First-principles data

With Boltzmann equation in r2SCAN, we obtain for hexagonal perovskite Ta₄Ba₅O₁₅ a relative coherence contribution to the lattice thermal conductivity at 300 K (BTE, r2SCAN) of 13.34 %, a r2SCAN Boltzmann-transport lattice thermal conductivity anisotropy (highest/lowest direction) at 300 K of 1.64, a κ_lat along the lowest-conductivity axis (T = 300 K, BTE, r²SCAN) of 2.36 W/m·K, a mean relative spectral width of the phonon modes at 300 K from Boltzmann transport theory at the r²SCAN level of 1.93 % and an average lattice thermal conductivity at 300 K (r2SCAN) of 3.37 W/m·K.
Calculations on NbLi₃S₄ (space group #215) with Boltzmann equation in r2SCAN yield a relative coherence contribution to the lattice thermal conductivity at 300 K (BTE, r2SCAN) of 7.83 %, a r2SCAN Boltzmann-transport lattice thermal conductivity anisotropy (highest/lowest direction) at 300 K of 1.00, a κ_lat along the lowest-conductivity axis (T = 300 K, BTE, r²SCAN) of 2.21 W/m·K, a mean relative spectral width of the phonon modes at 300 K from Boltzmann transport theory at the r²SCAN level of 7.20 % and an average lattice thermal conductivity at 300 K (r2SCAN) of 2.21 W/m·K.
Calculations on CeTh3O8 (space group R-3m) with Boltzmann equation in r2SCAN yield a relative coherence contribution to the lattice thermal conductivity at 300 K (BTE, r2SCAN) of 8.66 %, a r2SCAN Boltzmann-transport lattice thermal conductivity anisotropy (highest/lowest direction) at 300 K of 1.12, a κ_lat along the lowest-conductivity axis (T = 300 K, BTE, r²SCAN) of 9.32 W/m·K, a mean relative spectral width of the phonon modes at 300 K from Boltzmann transport theory at the r²SCAN level of 2.17 %, an isotropic average of the lattice thermal conductivity tensor at 300 K (Boltzmann transport, r2SCAN meta-GGA) of 10.08 W/m·K and an average lattice thermal conductivity at 300 K for a grain size of 20 nm (r2SCAN) of 5.19 W/m·K.
With Boltzmann equation in r2SCAN, we obtain for Ga₂Te₃ (space group #9) a relative coherence contribution to the lattice thermal conductivity at 300 K (BTE, r2SCAN) of 1.81 %, a r2SCAN Boltzmann-transport lattice thermal conductivity anisotropy (highest/lowest direction) at 300 K of 1.43, a lattice thermal conductivity along the least conductive direction at 300 K (r2SCAN) of 2.67 W/m·K, a mean relative spectral width of the phonon modes at 300 K from Boltzmann transport theory at the r²SCAN level of 1.10 % and an isotropic average of the lattice thermal conductivity tensor at 300 K (Boltzmann transport, r2SCAN meta-GGA) of 3.26 W/m·K. Experimentally, Ga2Te3 (F-43m) has a thermal conductivity of 0.013 W/(cm K).